Computed values

When interstitial Si in InAl3P4 (space group P-43m) (an ordered alloy) is calculated with DD-RSH-CAM (remark: the guest may have taken a host atom's site), the distance from the Si atom to its nearest neighbour, P (charge +4) is 2.25 Å and the distance from the Si atom to its nearest neighbour, P (charge 0) is 2.27 Å. When interstitial Si in InAlP2 (space group P-4m2) is calculated with hybrid DFT (HSE06) (remark: the guest may have taken a host atom's site), the distance from the Si atom to its nearest neighbour, P (charge +4) is 2.26 Å.